initially bare tetragonal SrTiO3(001), SrO-ended, after adsorbing 2.5 HBr per nm², reaction HBr(g) → HBr(surface, split or whole), 1.21 nm² cell by RPBE//r2SCAN+rVV10 (remark: not checked against measurements) => mean reaction energy (from zero up to this coverage) -2.06 eV, mean reaction energy (from 0.8 per nm² up to this coverage) -1.88 eV
gaseous ScEt2(OH), name: diethyl(hydroxo)scandium by ωB97X-D3(BJ) => Hirshfeld charge on the Sc atom 0.60 e, Hirshfeld charge on each ethyl ligand -0.16 e, Hirshfeld charge on the hydroxo ligand -0.28 e
InF3(01-12), ligand transfer F* + Si(CH3)3(NMe2) → NMe2* + SiF(CH3)3, which hands NMe2 to a top In atom (originally bonded to 6 F), 1.17 nm² cell by r2SCAN+rVV10 => Bader charge of the reacting In atom at the transition state 2.12 e, Bader charge of the reacting F atom at the transition state -0.83 e, Bader charge of the reacting Si atom at the transition state 2.97 e, Bader charge of the reacting N atom at the transition state -1.28 e
silicon dioxide (P3121), brittle cleavage parallel to the (01-11) crystallographic plane, low-quartz structure, two oxygen-terminated surfaces formed by separating planes initially 0.94 Å apart by r2SCAN meta-GGA (remark: the indices depend on the axes' setting, which may be turned 180° about c from the usual one; on a k-mesh that may miss the band edges) => calculated band gap (at a rigid opening of 1.4 Å) 1.43 eV, calculated band gap (at a rigid opening of 1.9 Å) 0.69 eV, calculated band gap (at a rigid opening of 2.6 Å) 0.24 eV, calculated band gap (at a rigid opening of 3.6 Å) 0.04 eV
breakdown of SiCl2CH3 already adsorbed on tungsten (110) into CH3* and SiCl2* by rev-vdW-DF2 (remark: not checked against measurements) => reaction energy (each species adsorbed separately) -0.08 eV
O vacancy with added F near the amorphous La2O3/amorphous SiO2 interface, 0.3 Å from interface 1 on the amorphous SiO2 side by HISS (remark: one site in one model; shallow levels aren't counted; includes a wider rearrangement of the stack; its depth differs with its charge) => stable charge with the Fermi level at the VBM of amorphous La2O3 1 e, stable charge with the Fermi level at the CBM of amorphous La2O3 -1 e
GaN(0001), with three F for every four top Ga atoms, reaction Ga* + F* + H2(g) → GaH* + HF(g) at a top Ga atom (originally bonded to 3 N and 3 F), 1.40 nm² cell by HSE06-D3(BJ)//r2SCAN+rVV10 (remark: not checked against measurements; the polar slab has an unscreened field) => reaction energy of the ligand's uptake 0.66 eV
an antiparallel bilayer of H-WTe2 in AbA BaB stacking, sites lettered from the bottom, anions in capitals by rev-vdW-DF2 (remark: not checked against measurements) => valence band maximum relative to the vacuum above -4.857 eV, conduction band minimum relative to the vacuum above -3.842 eV
cubic indium(III) phosphide (F-43m), O_P–Sn_In pair, charge 0, C3v symmetry, local vibrational mode: the 2nd highest of 2, in a phonon gap by HSE06 at r2SCAN's lattice (remark: its lab check passed, but had no case like this) => harmonic wavenumber (64-site cell, one k-point) 185 cm-1
a 6-atom Mn cluster on β-Si3N4(10-10) with 4.5 NH2 and 4.5 NH per nm², lowest form found, unreacted with the surface by DFT (PBEsol) (remark: the same calculation in r2SCAN+rVV10 missed its lab check; a cluster changed between flat and heaped in this method; its magnetic state differs between methods; the flat form isn't level) => binding energy per atom against isolated adatoms (positive if bound) 1.76 eV, energy to detach one atom as an isolated adatom 3.77 eV, binding energy per atom against free atoms (positive if bound) 2.44 eV, energy to split into adsorbed clusters of 3 and 3 atoms 4.58 eV
C-type scandium(III) oxide, Ru_Sc, Wyckoff 8a site, 6-fold coordinated by O, mean neighbour distance 2.12 Å by DD-RSH-CAM => emission width at 300 K (electron capture at charge +1) 0.74 eV
single tungsten adatom at a close-packed step of Ir(100) by r2SCAN+rVV10 (remark: this method missed its lab check on metal adatoms; the adatom is metastable, as it's lower once it enters or rearranges the surface) => adsorption energy at the step's foot, from the free atom (negative if bound) -8.456 eV